First-principles data

Sc2SiSe in R-3m was studied in r2SCAN+rVV10, where its modulus of elasticity in shear equals 49 GPa and its elastic modulus equals 123 GPa. InSbSe2 in R-3m was studied in r2SCAN+rVV10, where its modulus of elasticity in shear equals 24 GPa and its elastic modulus equals 61 GPa.